- HfTiMoNi (#99): PBEsol K_0 169 GPa
- Mg₄IrPtSi₂ (#187): PBEsol K_0 112 GPa
- ZrNbAl4 (P6/mmm): SevenNet-0 (machine-learned potential) (remark: doubtful: the cell is unstable against strain in DFT) K_0 114 GPa
- K2AuBr4 (P4/mmm): PBEsol K_0 13 GPa
- TaW₅ (#65): HISS K_0 327 GPa
- CuZr2As3 (P-4m2): PBEsol K_0 125 GPa
- Ti2PtNiGe2 (R3m): SevenNet-l3i5 (machine-learned potential) K_0 153 GPa
- Ta₆Ge₂P (#189): PBEsol K_0 221 GPa
- MoTaC₂ (#194): PET-OMat-S (machine-learned potential) K_0 321 GPa
- TaVGe (#129): MACE-MPA-0 (machine-learned potential) (remark: doubtful: the cell is unstable against strain in DFT) K_0 204 GPa
- La₂InAl (#123): PBEsol K_0 54 GPa
- Zn4CuSi (P4/mmm): PBEsol K_0 89 GPa
- Ga3Al3As2Sb4 (P3m1): PET-MAD-S 1.6 (machine-learned potential) K_0 54 GPa
- Cd₅S₃Te₂ (#119): rev-vdW-DF2 K_0 46 GPa
- VNb2C2 (R-3m): MACE-MPA-0 (machine-learned potential) K_0 281 GPa
- Cd2Hg4Se3S3 (P1): Stillinger-Weber (force field) K_0 58 GPa